According to LAK with a full core hole on r2SCAN geometries, an O atom (neighbours Ga at 1.90 Å (which has 4 O), Ga at 2.06 Å (5 O), In at 2.17 Å (5 O), In at 2.27 Å (5 O); 3.26 Å from the defect) at an O vacancy (charge +2; the missing O was bonded to 1 In, 1 Ga and 2 Zn; nearest metals Zn at 2.1 Å, Zn at 2.2 Å, Ga at 2.2 Å, In at 2.3 Å and Ga at 2.9 Å) in melt-quenched amorphous InGaZnO4 (quench rate 3 K/ps) (broadened by 1 eV, energy scale aligned to the experimental peak of ZnO) (remark: not checked against measurements; a learned potential made the glass) has a cross section at the 1st of 3 maxima in the O K-edge NEXAFS spectrum of 1.04 Mb, an O K-edge XAS peak cross-section (peak 2 of 3) of 0.88 Mb and an O K-edge XAS peak height (absolute cross section, 3rd of 3 peaks) of 0.42 Mb.